We ran ωB97M-V//PBE0-D3(BJ) on the gas-phase reaction SiH3(NHtBu) → SiH3 + NHtBu (remark: not checked against measurements) and found that its bond strength as the dissociation enthalpy at T = 298 K is 407.6 kJ/mol, its ΔG_r at 298 K and 1 bar is 357 kJ/mol, its ΔG_r at 500 K and 1 bar is 321 kJ/mol and its ΔG_r at 700 K and 1 bar is 286 kJ/mol.